Relaxed structures from a DFT study of the reaction Al(CH3)3* → Al(CH3)2* + CH3* on Al/Ni-terminated NiAl(110) precovered with 2.4 dmap per nm²

They can include metastable forms and reference structures, such as a clean host or a free molecule. Learned potentials proposed many of the starting structures, and made any amorphous part.

A slab (Al56C20H48N4Ni56O4), relaxed in rev-vdW-DF2 with the first 56 atoms held:
188
Lattice="14.112 0 0 -4.704 11.6418 0 0 0 27.5" pbc="T T F"
Ni 0 0 6
Ni 7.056 0 6
Al 4.704 0.832 6
Al 11.76 0.832 6
Ni 2.352 1.663 6
Ni 9.408 1.663 6
Al 0 2.495 6
Al 7.056 2.495 6
Ni 4.704 3.326 6
Ni 11.76 3.326 6
Al 2.352 4.158 6
Al 9.408 4.158 6
Ni 0 4.989 6
Ni 7.056 4.989 6
Al -2.352 5.821 6
Al 4.704 5.821 6
Ni 2.352 6.652 6
Ni 9.408 6.652 6
Al 0 7.484 6
Al 7.056 7.484 6
Ni -2.352 8.316 6
Ni 4.704 8.316 6
Al 2.352 9.147 6
Al 9.408 9.147 6
Ni 0 9.979 6
Ni 7.056 9.979 6
Al -2.352 10.81 6
Al 4.704 10.81 6
Ni 3.528 0 8.037
Ni 10.584 0 8.037
Al 1.176 0.832 8.037
Al 8.232 0.832 8.037
Ni 5.88 1.663 8.037
Ni 12.936 1.663 8.037
Al 3.528 2.495 8.037
Al 10.584 2.495 8.037
Ni 1.176 3.326 8.037
Ni 8.232 3.326 8.037
Al -1.176 4.158 8.037
Al 5.88 4.158 8.037
Ni 3.528 4.989 8.037
Ni 10.584 4.989 8.037
Al 1.176 5.821 8.037
Al 8.232 5.821 8.037
Ni -1.176 6.652 8.037
Ni 5.88 6.652 8.037
Al 3.528 7.484 8.037
Al 10.584 7.484 8.037
Ni 1.176 8.316 8.037
Ni 8.232 8.316 8.037
Al -1.176 9.147 8.037
Al 5.88 9.147 8.037
Ni -3.528 9.979 8.037
Ni 3.528 9.979 8.037
Al 1.176 10.81 8.037
Al 8.232 10.81 8.037
Ni 7.046 0 10.042
Ni 9.407 1.671 10.009
Al 7.053 2.497 10.035
Ni 11.751 3.312 10.018
Al 9.409 4.162 10.046
Ni 7.091 5 10.04
Al 4.739 5.847 10.026
Ni 2.359 6.62 10.049
Al 0.01 7.483 10.049
Al 7.069 7.482 10.049
Al 2.365 9.146 10.029
Al 9.376 9.125 10.05
Ni 9.391 11.618 10.005
Al 4.716 0.816 10.066
Al 11.758 0.819 10.052
Ni 2.366 1.667 10.104
Al -0.013 2.475 10.055
Ni 4.687 3.333 10.071
Al 2.354 4.148 10.094
Ni 0.027 4.976 10.071
Al 11.764 5.807 10.057
Ni 9.418 6.645 10.131
Ni -2.393 8.285 10.101
Ni 4.741 8.347 10.06
Ni 0.028 9.992 10.14
Ni 7.031 9.97 10.063
Al -2.336 10.797 10.055
Al 4.704 10.814 10.065
Ni 8.249 3.316 11.946
Ni 3.651 5.105 11.926
Ni -1.144 6.627 11.947
Ni 1.247 8.313 11.929
Ni -3.566 9.929 11.905
Ni 3.504 0.059 11.985
Ni 5.921 1.635 11.972
Ni 12.9 1.625 11.983
Ni 1.058 3.312 11.972
Ni 10.559 4.97 11.956
Ni 5.944 6.683 11.967
Ni 8.172 8.278 11.977
Ni 3.497 9.974 11.957
Ni 5.9 11.621 11.97
Al 1.114 0.775 12.112
Al 8.27 0.827 12.103
Al 5.936 4.157 12.099
Al 3.564 7.512 12.115
Al 3.616 2.439 12.195
Al 10.58 2.48 12.153
Al -1.228 4.14 12.15
Al -1.162 9.078 12.153
Al 8.234 10.774 12.21
Al 1.183 5.85 12.349
Al 8.241 5.792 12.509
Al 10.583 7.461 12.476
Al 1.239 10.826 12.637
Al 5.859 9.134 12.653
O 2.685 3.432 13.424
O -0.499 10.229 13.512
O 10.668 7.654 14.244
O 5.546 9.212 14.412
H 8.18 3.438 14.633
H 0.287 3.82 14.719
H 6.254 4.763 14.747
N 1.335 5.613 14.66
H 3.445 5.818 14.666
H 6.052 11.587 14.683
H 6.747 1.553 14.809
H 12.091 1.842 14.796
C 2.352 3.251 14.793
N 8.222 5.539 14.803
H 6.349 6.542 14.842
H 2.547 7.324 14.831
H 0.161 7.363 14.762
H 8.179 0.485 14.857
H 1.902 2.239 14.903
H 9.794 4.109 14.911
H -0.761 5.855 14.868
H -2.851 9.905 14.897
C -0.721 10.301 14.943
N 1.614 11.13 14.896
H -2.418 11.639 14.887
H 3.236 9.775 14.997
H 4.626 0.682 15.094
H 10.902 5.786 15.096
C 2.566 6.272 15.138
H 1.622 9.037 15.139
C 1.219 4.217 15.156
C 8.737 4.208 15.188
C 6.798 5.604 15.201
C 0.168 6.35 15.188
H 7.448 9.273 15.223
C 7.164 0.638 15.255
H 4.335 2.585 15.311
C 10.439 6.775 15.31
H 8.451 7.559 15.341
C -2.151 10.653 15.298
H -0.483 9.303 15.354
C 2.23 9.902 15.428
C 0.263 11.34 15.449
C 6.412 9.603 15.458
C 8.935 6.597 15.572
C 6.477 11.144 15.601
N 12.54 0.023 15.741
C 12.531 1.474 15.737
C 3.587 3.292 15.694
H 4.063 4.277 15.737
H -0.548 1.85 15.798
H 2.641 6.213 16.242
H 8.615 4.055 16.279
H 1.101 4.234 16.26
H 6.712 5.533 16.304
H 0.21 6.395 16.294
H 7.226 0.741 16.356
H -1.982 7.608 16.379
H -2.258 10.678 16.396
H 2.297 9.951 16.534
H 5.837 11.477 16.46
H 11.953 1.899 16.595
H 8.769 6.376 16.647
C 11.082 7.347 16.577
H 5.919 7.845 16.645
H 0.288 11.349 16.557
H 3.316 2.991 16.718
C 5.937 8.937 16.751
H 10.558 8.264 16.891
H 8.642 10.065 16.855
C 8.533 11.158 16.909
H -4.57 11.596 16.946
H 4.914 9.276 16.982
H 11.049 6.622 17.406
H 6.581 9.197 17.605
H 8.01 11.412 17.863
